First-principles data

adsorbate-free Ir(111), surface Ir atom (bonded to 9 Ir, and to O of the adsorbate; 0.1 Å above the adsorbate-free surface's top heavy atom; one of 3 alike) beside adsorbed atomic O, at a coverage of 0.98/nm²; RPBE ΔSCF on r2SCAN+rVV10 geometries; Ir 4f7/2 core-level binding energy relative to E_F (calibrated against one experimental peak) 60.60 eV; Ir 4f7/2 core-level shift with respect to the substrate line -0.21 eV